Simulation summary

BeSiBiSb (Cc) by r2SCAN+SOC → formation energy 0.18 eV per atom